{"formula": "GaN (gallium nitride)", "case": "Sc_Ga-Mn_Ga pair, charge +2, spin 1, about Cs symmetry, nucleus: Ga with 4 N at 1.92 to 2.04 Å, 3.21 Å from the atom with the most spin, mean of 2 alike", "xc": "r²SCAN on HSE06 geometries", "quadrupole coupling eQVzz/h of ⁶⁹Ga [MHz]": 27.9, "net spin on the atom (in its Voronoi cell) [electrons]": 0.009}